Calculated properties

Formula & Symmetry & Case & Functional & Remark & Result \\
\hline
Bi2SrO6 & P-31m & point defect Na_Bi, 1/6 substitution & DFT (PBEsol) & - & cell spin magnetic moment 4 Bohr magnetons; largest atomic spin magnetic moment 0.466 Bohr magnetons \\
Ba4As2ClI & P2/m & point defect As_i⁰, periodic cell with 32 atoms & r2SCAN meta-GGA & - & cell spin magnetic moment 1 Bohr magnetons; largest atomic spin magnetic moment 0.265 Bohr magnetons \\
Ta2AlLaO8 & Cm & point defect Va_Ta⁰ (site 2 of 2), periodic cell with 48 atoms & DFT-LDA & - & cell spin magnetic moment 1.001 Bohr magnetons; largest atomic spin magnetic moment 0.467 Bohr magnetons \\
half-Heusler PtTiGe & F-43m & point defect Re_Ge, 1/8 substitution & DFT (PBEsol) & - & cell spin magnetic moment 1 Bohr magnetons; largest atomic spin magnetic moment 0.344 Bohr magnetons \\
tialite (TiAl2O5) & - & point defect Mo_Ti, 1/6 substitution & DFT (PBEsol) & - & cell spin magnetic moment 2 Bohr magnetons \\
MgRb2Cl2I2 & I4/mmm & point defect Se_I, 1/10 substitution & optB88-vdW & - & cell spin magnetic moment 1 Bohr magnetons; largest atomic spin magnetic moment 0.798 Bohr magnetons \\
orthorhombic BaSi2 & - & point defect Tl_Si (site 3 of 3), 1/16 substitution & vdW-DF2 & doubtful: the moment doesn't fit the electron count, so bands are partly filled on this k-mesh & cell spin magnetic moment 0.833 Bohr magnetons; largest atomic spin magnetic moment 0.227 Bohr magnetons \\
Mn2HfSnO6 & R3 & Ga substituting for Mn (6-fold site), 1 in 8 & DFT (PBEsol) & doubtful: the moment doesn't fit the electron count, so bands are partly filled on this k-mesh & cell spin magnetic moment 4.677 Bohr magnetons; largest atomic spin magnetic moment 4.099 Bohr magnetons \\
NiLaSrO4 & I4mm & point defect Co_Ni, 1/5 substitution & HISS & - & cell spin magnetic moment 4 Bohr magnetons; largest atomic spin magnetic moment 1.237 Bohr magnetons \\
KICl2 & R-3m & neutral H interstitial, 28-atom cell & DFT (PBEsol) & - & cell spin magnetic moment 1 Bohr magnetons; largest atomic spin magnetic moment 0.243 Bohr magnetons \\
In3GaP4 & I212121 & neutral P-on-In antisite (site 2 of 3), 32-atom cell & mTASK & doubtful & cell spin magnetic moment 0.222 Bohr magnetons; largest atomic spin magnetic moment 0.032 Bohr magnetons \\
GaCsS3 & P21/c & point defect Ga_i⁰, periodic cell with 40 atoms & r2SCAN meta-GGA & - & cell spin magnetic moment 1 Bohr magnetons; largest atomic spin magnetic moment 0.204 Bohr magnetons \\
L12 Pt3Cr & - & point defect Co_Cr, 1/8 substitution & HSE06 hybrid DFT & doubtful & cell spin magnetic moment 26.39 Bohr magnetons \\
15R-ZnS & - & point defect Sb_Zn (site 2 of 5), Sb doping level: 5% & mBJ & - & cell spin magnetic moment 1 Bohr magnetons; largest atomic spin magnetic moment 0.305 Bohr magnetons \\
VTaO5 & Pnma & point defect C_O (site 3 of 4), 1/20 substitution & LDA+U & - & cell spin magnetic moment 2 Bohr magnetons \\
HgRb2O2 & I4/mmm & point defect N_O, 1/18 substitution & r²SCAN+rVV10 & - & cell spin magnetic moment 1 Bohr magnetons; largest atomic spin magnetic moment 0.749 Bohr magnetons \\
CsCeS2 & R-3m & Se substituting for S, 1 in 14 & DFT (PBEsol) & - & cell spin magnetic moment 7 Bohr magnetons; largest atomic spin magnetic moment 0.905 Bohr magnetons \\
tungstenite (WS2) & P63/mmc & point defect Gd_W, 1/8 substitution & r²SCAN+D3(BJ) & doubtful & cell spin magnetic moment 4.938 Bohr magnetons; largest atomic spin magnetic moment 6.829 Bohr magnetons \\
scheelite HfGeO4 & - & point defect Mg_Hf, 1/4 substitution & DFT-LDA & - & cell spin magnetic moment 2 Bohr magnetons; largest atomic spin magnetic moment 0.132 Bohr magnetons \\
GeSe2 & I-42d & point defect Co_Ge, 1/10 substitution & r2SCAN meta-GGA & - & cell spin magnetic moment 3 Bohr magnetons; largest atomic spin magnetic moment 1.942 Bohr magnetons \\
Mn2HfWO8 & Cmmm & F substituting for O (next to 2 Mn and 1 W), 1 in 16 & B3LYP & not the ground state & cell spin magnetic moment 17 Bohr magnetons; largest atomic spin magnetic moment 4.130 Bohr magnetons \\
Al2GaAs3 & Cmc21 & point defect Va_Ga⁰, periodic cell with 72 atoms & BEEF-vdW & doubtful: the moment doesn't fit the electron count, so bands are partly filled on this k-mesh & cell spin magnetic moment 1.749 Bohr magnetons; largest atomic spin magnetic moment 0.247 Bohr magnetons \\
Sn2HfBa3O9 & P-3m1 & substitutional vanadium on the Sn site, 1/6 substitution & r²SCAN+D3(BJ) & - & cell spin magnetic moment 1 Bohr magnetons; largest atomic spin magnetic moment 0.906 Bohr magnetons \\
orthorhombic SiS2 & Ibam & Sb substituting for Si, 1 in 12 & r²SCAN+D3(BJ) & - & cell spin magnetic moment 1 Bohr magnetons; largest atomic spin magnetic moment 0.211 Bohr magnetons \\